Calculated properties

At the DFT (r2SCAN) level, a Lu_Pt center in tetragonal Pt (I4/mmm) (1 of 36 replaced) shows a lattice constant a of 2.790 Å, a lattice constant c of 3.970 Å, a mean distance from the doped site to its 12 nearest neighbours of 2.807 Å and a change in volume per atom of 1.002 %.